Computed values

With r2SCAN, we obtain for an O atom (bonded to 2 In and 1 Ga; 3.11 Å from the defect) at an O vacancy (charge +2; the missing O was bonded to 1 In, 2 Ga and 1 Zn; nearest metals Ga at 2.2 Å, Ga at 2.2 Å, In at 2.3 Å, Zn at 2.7 Å and In at 3.3 Å) in amorphous InGaZnO4 (remark: such values missed their lab check; a learned potential made the glass) a ¹⁷O quadrupolar coupling constant C_Q of 5.80 MHz and an electric field gradient asymmetry parameter of 0.33. With r2SCAN, we obtain for an O atom (bonded to 4 In; 3.31 Å from the defect) at an O vacancy holding two H (charge 0; as two H on metals; the missing O was bonded to 1 In and 3 Zn; nearest metals Zn at 1.9 Å, Zn at 1.9 Å, In at 2.1 Å, Zn at 2.2 Å and In at 3.6 Å) in amorphous 5:1:6 indium-gallium-zinc oxide (remark: such values missed their lab check; a learned potential made the glass) a ¹⁷O quadrupolar coupling constant C_Q of 2.17 MHz and an electric field gradient asymmetry parameter of 0.33. With LAK on r2SCAN geometries, we obtain for an O atom (bonded to 2 Ga and 1 Zn; 3.84 Å from the defect) at interstitial H (charge -1; as H on metal; nearest metals Zn at 1.7 Å, Zn at 1.9 Å, In at 2.2 Å, Zn at 2.7 Å and Ga at 3.5 Å) in amorphous 1:1:2 indium-gallium-zinc oxide (remark: such values missed their lab check; a learned potential made the glass; usually not the lowest form at this charge) a ¹⁷O quadrupolar coupling constant C_Q of 5.49 MHz. Calculations on an O atom (bonded to 1 Ga and 3 Zn; 2.84 Å from the defect) at interstitial H (charge -1; as H on metal; nearest metals Ga at 1.6 Å, Ga at 2.3 Å, Zn at 2.6 Å, Zn at 3.1 Å and Zn at 3.3 Å) in amorphous 1:3:6 indium-gallium-zinc oxide with HSE06 on r2SCAN geometries (remark: such values missed their lab check; a learned potential made the glass; usually not the lowest form at this charge) yield a ¹⁷O quadrupolar coupling constant C_Q of 3.16 MHz. Calculations on an O atom (bonded to 1 In, 1 Ga and 2 Zn at 1.96 to 2.17 Å) in amorphous 4:2:3 indium-gallium-zinc oxide (no defects, quench #2) with HSE06 on r2SCAN geometries (remark: such values missed their lab check; a learned potential made the glass) yield a ¹⁷O quadrupolar coupling constant C_Q of 2.38 MHz. Calculations on an O atom (bonded to 1 In, 1 Ga and 1 Zn; 3.83 Å from the defect) at interstitial H (charge +1; as a hydroxyl; nearest metals Zn at 2.4 Å, Zn at 2.5 Å, Ga at 2.6 Å, Zn at 2.7 Å and In at 2.7 Å) in amorphous 1:3:2 indium-gallium-zinc oxide with r2SCAN (remark: such values missed their lab check; a learned potential made the glass) yield a ¹⁷O quadrupolar coupling constant C_Q of 5.31 MHz and an electric field gradient asymmetry parameter of 0.22. Calculations on an O atom (bonded to 2 In, 1 Ga and 1 Zn at 1.88 to 2.36 Å) in amorphous 1:1:4 indium-gallium-zinc oxide (no defects, quench #4) with LAK on r2SCAN geometries (remark: such values missed their lab check; a learned potential made the glass) yield a ¹⁷O quadrupolar coupling constant C_Q of 1.71 MHz. With LAK on r2SCAN geometries, we obtain for an O atom (bonded to 3 In at 2.05 to 2.21 Å) in amorphous 10:1:1 indium-gallium-zinc oxide (no defects, quench #1) (remark: such values missed their lab check; a learned potential made the glass) a ¹⁷O quadrupolar coupling constant C_Q of 5.12 MHz. Calculations on an O atom (bonded to 3 In; 3.16 Å from the defect) at an O vacancy (charge +2; the missing O was bonded to 4 In; nearest metals In at 2.3 Å, In at 2.3 Å, In at 2.5 Å, In at 3.0 Å and In at 3.2 Å) in amorphous In-Ga-O with In:Ga = 3:1 with r2SCAN (remark: such values missed their lab check; a learned potential made the glass; includes a lasting rearrangement of the glass) yield a ¹⁷O quadrupolar coupling constant C_Q of 5.69 MHz and an electric field gradient asymmetry parameter of 0.36. With LAK on r2SCAN geometries, we obtain for an O atom (bonded to 2 In and 1 Ga; 3.49 Å from the defect) at interstitial H (charge -1; as H on metal; nearest metals In at 1.9 Å, In at 2.0 Å, In at 2.4 Å, Ga at 2.7 Å and Ga at 3.2 Å) in amorphous In-Ga-O with In:Ga = 2:1 (remark: such values missed their lab check; a learned potential made the glass; usually not the lowest form at this charge) a ¹⁷O quadrupolar coupling constant C_Q of 5.76 MHz. Calculations on an O atom (bonded to 4 In; 3.84 Å from the defect) at an O vacancy (charge +2; the missing O was bonded to 3 In and 1 Zn; nearest metals Zn at 1.9 Å, In at 2.3 Å, In at 2.6 Å, In at 2.7 Å and In at 3.2 Å) in amorphous In-Zn-O with In:Zn = 2:1 with HSE06 on r2SCAN geometries (remark: such values missed their lab check; a learned potential made the glass) yield a ¹⁷O quadrupolar coupling constant C_Q of -1.79 MHz. Calculations on an O atom (bonded to 1 In, 1 Ga and 2 Zn; 3.24 Å from the defect) at interstitial H (charge -1; as H on metal; nearest metals In at 1.8 Å, Zn at 1.8 Å, In at 2.8 Å, Zn at 2.8 Å and Zn at 3.0 Å) in amorphous 3:1:2 indium-gallium-zinc oxide with HSE06 on r2SCAN geometries (remark: such values missed their lab check; a learned potential made the glass; usually not the lowest form at this charge; includes a lasting rearrangement of the glass) yield a ¹⁷O quadrupolar coupling constant C_Q of -2.83 MHz. With HSE06 on r2SCAN geometries, we obtain for an O atom (bonded to 1 In and 3 Zn at 1.96 to 2.12 Å) in amorphous In-Zn-O with In:Zn = 1:1 (no defects, quench #3) (remark: such values missed their lab check; a learned potential made the glass; the sign means little, as η is near 1) a ¹⁷O quadrupolar coupling constant C_Q of 2.08 MHz. With HSE06 on r2SCAN geometries, we obtain for an O atom (bonded to 3 In; 2.72 Å from the defect) at an O vacancy (charge +2; the missing O was bonded to 2 In and 1 Zn; nearest metals In at 2.3 Å, In at 2.4 Å, Zn at 2.8 Å, In at 2.8 Å and In at 3.1 Å) in amorphous In-Ga-Zn oxide (In:Ga:Zn = 2:1:2) (remark: such values missed their lab check; a learned potential made the glass) a ¹⁷O quadrupolar coupling constant C_Q of 6.19 MHz. Calculations on an O atom (bonded to 1 In and 3 Zn; 2.84 Å from the defect) at an O vacancy holding two H (charge 0; as two H on metals; the missing O was bonded to 1 In and 3 Zn; nearest metals Zn at 1.9 Å, Zn at 2.1 Å, Zn at 2.2 Å, In at 2.3 Å and Zn at 3.0 Å) in amorphous In-Zn oxide (In:Zn = 1:3) with r2SCAN (remark: such values missed their lab check; a learned potential made the glass) yield a ¹⁷O quadrupolar coupling constant C_Q of -2.34 MHz and an electric field gradient asymmetry parameter of 0.33. With r2SCAN, we obtain for an O atom (bonded to 2 In and 1 Ga; 2.89 Å from the defect) at an O vacancy (charge 0; the missing O was bonded to 1 In, 1 Ga and 1 Zn; nearest metals Ga at 1.6 Å, Zn at 1.8 Å, In at 2.0 Å, Zn at 3.4 Å and Ga at 3.5 Å) in amorphous 1:2:1 indium-gallium-zinc oxide (remark: such values missed their lab check; a learned potential made the glass) a ¹⁷O quadrupolar coupling constant C_Q of 5.06 MHz and an electric field gradient asymmetry parameter of 0.05.